DFT results

[PBEsol] NiO (R-3m), -3% uniaxial strain along [1-100]: magnetic moment per atom = 0.00 μB/atom
[r²SCAN] MnRh2Al3 (P4/mmm), -1.5% biaxial strain in the (001) plane: magnetic moment per atom = 0.43 μB/atom
[HSE06+D3(BJ)] Cu2MoBr6 (R-3), +2.4% biaxial strain in the (0001) plane: magnetic moment per atom = 0.22 μB/atom
[HSE06] NbRhCo4 (F-43m): magnetic moment per atom = 1.29 μB/atom
[HSE06] VPd5 (Cmmm): magnetic moment per atom = 0.27 μB/atom
[TM] V2SSe2Te (P3m1): magnetic moment per atom = 0.37 μB/atom
[TASK] MnFe2Pt3 (P2/m) (remark: not the ground state): magnetic moment per atom = 1.94 μB/atom
[HISS] Ti2FeCoAl8 (I4/mmm), on the lattice of Mn2FeCoAl8: magnetic moment per atom = 0.08 μB/atom